A Zn atom (bonded to 5 O at 1.94 to 2.43 Å) in amorphous InZnO_x (In/Zn = 1/3) (defect-free quenched configuration #7) was studied in HSE06 on r²SCAN geometries (remark: such values missed their lab check; a learned potential made the glass), where its ⁶⁷Zn NMR quadrupolar coupling parameter C_Q equals 27.4 MHz.

A Zn atom (bonded to 5 O; 3.03 Å from the defect) at an O vacancy (charge +2; the missing O was bonded to 4 Zn; nearest metals Zn at 1.9 Å, Zn at 2.0 Å, Zn at 2.3 Å, Zn at 2.4 Å and Ga at 2.9 Å) in amorphous Ga-Zn oxide (Ga:Zn = 1:5) was studied in DFT (r2SCAN) (remark: such values missed their lab check; a learned potential made the glass), where its ⁶⁷Zn NMR quadrupolar coupling parameter C_Q equals -19.8 MHz and its EFG asymmetry parameter η equals 0.27.

Within DFT (r2SCAN), a Zn atom (bonded to 4 O; 3.18 Å from the defect) at an O vacancy holding one H (charge -1; as H on metal; the missing O was bonded to 1 Ga and 3 Zn; nearest metals Ga at 1.8 Å, Zn at 2.1 Å, Zn at 2.2 Å, Zn at 2.8 Å and Zn at 3.2 Å) in amorphous GaZnO_x (Ga/Zn = 1/2) (remark: such values missed their lab check; a learned potential made the glass; metals trap two of the electrons, and in HSE06 such forms are almost never as stable as charge +1) is found to have a ⁶⁷Zn NMR quadrupolar coupling parameter C_Q of -19.2 MHz and an EFG asymmetry parameter η of 0.71.

Within DFT (r2SCAN), a Zn atom (bonded to 4 O; 3.84 Å from the defect) at an O vacancy holding one H (charge +1; as H on metal; the missing O was bonded to 3 In and 1 Zn; nearest metals In at 2.0 Å, Zn at 2.3 Å, In at 2.4 Å, In at 2.5 Å and Zn at 2.8 Å) in amorphous InGaZnO_x (In/Ga/Zn molar ratio 2/1/3) (remark: such values missed their lab check; a learned potential made the glass) is found to have a ⁶⁷Zn NMR quadrupolar coupling parameter C_Q of 43.8 MHz and an EFG asymmetry parameter η of 0.14.

A Zn atom (bonded to 3 O; to 4 O without the defect; 2.33 Å from the defect) at an O vacancy (charge 0; the missing O was bonded to 1 In and 3 Zn; nearest metals Zn at 1.6 Å, Zn at 2.1 Å, Zn at 2.3 Å, In at 2.6 Å and Zn at 3.3 Å) in amorphous InZnO_x (In/Zn = 1/5) was studied in DFT (r2SCAN) (remark: such values missed their lab check; a learned potential made the glass), where its ⁶⁷Zn NMR quadrupolar coupling parameter C_Q equals 52.3 MHz and its EFG asymmetry parameter η equals 0.64.

Within HSE06 on r²SCAN geometries, a Zn atom (bonded to 4 O at 1.96 to 2.00 Å) in amorphous InZnO_x (In/Zn = 1/2) (defect-free quenched configuration #4) (remark: such values missed their lab check; a learned potential made the glass) is found to have a ⁶⁷Zn NMR quadrupolar coupling parameter C_Q of 20.0 MHz.

Within DFT (r2SCAN), a Zn atom (with a share of the trapped electrons; neighbours O at 1.92, 1.96 and 2.11 Å; nearest metal Ga at 2.42 Å; 2.41 Å from the defect) at interstitial H (charge -1; as a hydroxyl; nearest metals Zn at 2.4 Å, Zn at 2.5 Å, Ga at 2.6 Å, Ga at 2.7 Å and Zn at 2.7 Å) in amorphous GaZnO_x (Ga/Zn = 1/1) (remark: such values missed their lab check; a learned potential made the glass; metals trap two of the electrons; includes a lasting rearrangement of the glass) is found to have a ⁶⁷Zn NMR quadrupolar coupling parameter C_Q of -22.0 MHz and an EFG asymmetry parameter η of 0.60.

A Zn atom (bonded to 3 O and 1 H; to 4 O without the defect; 1.71 Å from the defect) at an O vacancy holding one H (charge -1; as H on metal; the missing O was bonded to 1 In, 1 Ga and 2 Zn; nearest metals Ga at 1.5 Å, Zn at 1.9 Å, In at 2.0 Å, Zn at 2.7 Å and Zn at 2.8 Å) in amorphous InGaZnO_x (In/Ga/Zn molar ratio 5/1/6) was studied in LAK on r²SCAN geometries (remark: such values missed their lab check; a learned potential made the glass; it may ionize in a larger cell; metals trap two of the electrons, and in HSE06 such forms are almost never as stable as charge +1), where its ⁶⁷Zn NMR quadrupolar coupling parameter C_Q equals 40.9 MHz.